First-principles data

Within r2SCAN+rVV10, the reaction PH3(g) → PH2* + H* (dissociative adsorption; PH2 goes to the In atom and H to the As atom) at a threefold atom at the trench's edge and the dimer atom that it bears (bare In and bare As) on clean InAs(001)(2×4)-β2 (lateral cell area of 2.96 nm²) is found to have a transition-state interatomic distance of the P–In bond made in the reaction of 2.59 Å, a transition-state interatomic distance of the H–As bond made in the reaction of 1.81 Å, a d(P–H) at the TS (bond cleaved) of 1.74 Å and a lower bound on the imaginary vibrational wavenumber of the transition state of 835 cm^-1.